DFT results

PBEsol+SOC gives Cr1 Ni1 (Pm-3m) a net spin moment of 0.00 μB/atom.

BLYP gives Co1 Fe1 La2 O6 (R-3) (-2.25% uniaxial strain along [0001], other dimensions held) a net spin moment of 0.50 μB/atom.

r2SCAN gives O3 Pb1 V1 (P2_1/m) (spins ferromagnetic) a net spin moment of 0.20 μB/atom.

MS-PBEl predicts that Co1 Cu1 Ir1 Ti1 (F-43m) has a net spin moment of 0.22 μB/atom.

WC gives Mn2FePtPd2 (P4mm) (remark: not the ground state) a net spin moment of 1.95 μB/atom.

BLYP predicts that Co7 Mn1 (P-6m2) (remark: doubtful) has a net spin moment of 0.75 μB/atom.

PBEsol gives Hg1 Mn2 S2 Te1 (I-4m2) (remark: not the ground state) a net spin moment of 1.62 μB/atom.

AM05+U+SOC gives K5CoSeO2 (P4/mmm) a net spin moment of 0.22 μB/atom.

r2SCAN+rVV10 gives Br4 Ge1 Mn1 (C2/m) (on the lattice of MnGeCl4) a net spin moment of 0.83 μB/atom.

HSE06 gives B2 Cr1 Ga1 O6 (R-3) (spins parallel) a net spin moment of 0.30 μB/atom.

r2SCAN predicts that Ce2 Ir3 Pd1 Si4 (P-4m2) (at 10 GPa) has a net spin moment of 0.12 μB/atom.

r2SCAN gives Bi1 Fe2 Pd9 (I4/mmm) (at 5 GPa) (remark: not the ground state) a net spin moment of 0.76 μB/atom.

PBEsol gives Co1 Pt7 (Fm-3m) (+1% biaxial strain in the (001) plane) (remark: doubtful) a net spin moment of 0.48 μB/atom.

MS1 gives La2CrCu3P4 (P-4m2) a net spin moment of 0.47 μB/atom.

optB86b-vdW+U predicts that C16H24F4CuN2 (C2) has a net spin moment of 0.02 μB/atom.

PBEsol gives Nb1 O8 V3 (P2/m) a net spin moment of 0.33 μB/atom.

r2SCAN gives Au3 Co1 In2 Sn3 (P3m1) (remark: not the ground state) a net spin moment of 0.24 μB/atom.

HSE06 gives Ba1 O8 V3 (C2/m) (+2% biaxial strain in the (001) plane, other dimensions held) a net spin moment of 0.08 μB/atom.

r2SCAN gives BaCr2O5 (Pmmn) (+4.5% uniaxial strain along [001]) a net spin moment of 0.00 μB/atom.

PBEsol gives FePtPdMn (I-4m2) (remark: not the ground state) a net spin moment of 1.83 μB/atom.

PBEsol predicts that Eu1 O6 Sr1 Ti2 (I-42m) (-1.5% biaxial strain in the (001) plane) has a net spin moment of 0.68 μB/atom.

LDA predicts that RhCoRu2Ni2 (Cm) (at 16 GPa) has a net spin moment of 0.19 μB/atom.

r2SCAN+SOC gives Fe1 Ir1 Pt6 (I4/mmm) a net spin moment of 0.59 μB/atom.

PBE gives ordered BaFe2P1.5Sb0.5 (Amm2) a net spin moment of 0.00 μB/atom.

MS2 predicts that Fe1 O6 Ru1 Sc2 (P4/mmm) (remark: doubtful: the run may have ended in a false, metastable or unconverged electronic or spin state) has a net spin moment of 0.20 μB/atom.

PBEsol gives ordered LaCo2Si0.5Ge0.5N (Amm2) (spins alternating (010) planes) a net spin moment of 0.00 μB/atom.

r2SCAN gives SrVO3 (P21/m) a net spin moment of 0.20 μB/atom.

PBEsol+U+D3(BJ) gives Li3CuCl6 (R3) a net spin moment of 0.20 μB/atom.

LDA gives As1 Mn1 S4 (C2/m) (spins parallel) a net spin moment of 0.34 μB/atom.

PBEsol gives Fe1 Ga1 Mn4 (C2/m) (remark: doubtful) a net spin moment of 0.46 μB/atom.

rVV10 predicts that Al2 Fe1 Ir2 Mn1 Ti2 (P-4m2) (on the lattice of Hf2MnFeIr2Al2) has a net spin moment of 0.12 μB/atom.

HSE06 predicts that B4 U1 W1 (Cmmm) (+2% biaxial strain in the (001) plane) (remark: doubtful) has a net spin moment of 0.30 μB/atom.